Calculated properties

compound & system & functional & remark & dopant or impurity segregation energy, bulk Ru substitutional site as zero (negative if trapped) [eV] \\
\hline
Co-doped Σ13 (31$\bar{4}$0)[0001] symmetric tilt grain boundary in hcp Ru & on a Ru site at a distance of 3.0 Å from the grain boundary plane, 1 solute atom per 0.83 nm² of boundary & DFT-r2SCAN & this method missed its lab check & -0.17 \\